Simulation summary

Lu4Zr3O12 in P-1, (111) facet / r2SCAN meta-GGA / E_vac − E_VBM: 6.34 eV
WO3 in P2_1/c, (011) facet / r2SCAN meta-GGA / E_vac − E_VBM: 8.23 eV
MgSiBP3 in Cc, (010) facet / r2SCAN meta-GGA / E_vac − E_VBM: 5.28 eV
LaBN2 in P21, (100) surface / r2SCAN meta-GGA / E_vac − E_VBM: 5.06 eV
Ag3Cu5O4 in C2/m, (10-1) surface / r2SCAN+U / E_vac − E_VBM: 5.72 eV
AgTcO4 in I4_1/amd, (100) facet / r2SCAN+rVV10 / E_vac − E_VBM: 6.97 eV
Ga3AsS3 in R3m, (11-20) facet / r2SCAN+rVV10 / E_vac − E_VBM: 5.97 eV
Mg2Al2O5 in P-3m1, (0001) facet / r2SCAN meta-GGA / E_vac − E_VBM: 5.16 eV
BeSiO3 in Ibam, (110) surface / r2SCAN meta-GGA / E_vac − E_VBM: 7.88 eV
PON in P2_12_12_1, (001) facet / r2SCAN meta-GGA / E_vac − E_VBM: 8.25 eV
AlCrP2O2N4 in P2_1/m, (100) facet / r2SCAN meta-GGA / E_vac − E_VBM: 5.88 eV
Nb3O7F in Cmm2, (100) surface / r2SCAN meta-GGA / E_vac − E_VBM: 7.48 eV
SrMg2N2 in P6_3/mmc, (0001) facet / r2SCAN meta-GGA / E_vac − E_VBM: 3.47 eV
chalcopyrite ZnSiAs2 in I-42d, (110) facet / r2SCAN meta-GGA / E_vac − E_VBM: 5.38 eV
GaAlF6 in R32, (10-10) facet / r2SCAN meta-GGA / E_vac − E_VBM: 10.13 eV
Si2B2O7 in Pmn2_1, (010) facet / r2SCAN meta-GGA / E_vac − E_VBM: 8.38 eV